DFT results

When tetragonal Co-Ni-Cu compound CoNiCu (I4mm, tetragonal) is calculated with HISS, the density of states N(E) averaged over approximately EF ± 0.2 eV is 0.318 states/eV per atom, the degree of spin polarisation around EF is -41.82 % and the highest spin moment of any atom is 2.343 μB.

We ran DFT (PBEsol) on monoclinic ordered Ta0.5Nb0.5Pt (C2/m, monoclinic) (under biaxial strain of +1.6% in the (001) plane) and found that its density of states N(E) averaged over approximately EF ± 0.2 eV is 0.821 states/eV per atom, its energy relative to the unstrained structure is 12.23 meV/atom and its direction-averaged in-plane stress σip (positive for tension) is 7.372 GPa.